Calculations on the (0001) surface of BSe in P-62c with r2SCAN+rVV10 yield a VBM depth below vacuum of 5.7 eV.

Calculations on Li3In7P8 in I-4m2 with r2SCAN+rVV10 yield a net magnetization of 0.0 μ_B/atom.

Calculations on the (1-10) surface of Ga4Hg4InKS6Se6 in P1 (another cut) with DFT-r2SCAN yield a surface energy per unit area of 0.4 J/m².

With DFT-HSE06, we obtain for BaBeCd2O4 in I-42m an atomic volume of 14 Å3/atom.

Calculations on BaCuRbSe4Sn in I-4 with DFT-HSE06 yield a calculated minimum direct energy gap of 1.63 eV and a crystallographic density D_x of 4.87 g cm⁻³.

Calculations on BeHfN2 in P3m1 with derived from a search for surface states (r2SCAN) yield a surface-to-bulk band gap ratio (semilocal DFT) of 95 %.

Calculations on BaF6Pb2 in P-3m1 with r2SCAN+U yield an atomic volume of 18 Å3/atom.

With DFT-r2SCAN, we obtain for Nb8O24SnSr3 in P1 a bulk modulus K of 107 GPa.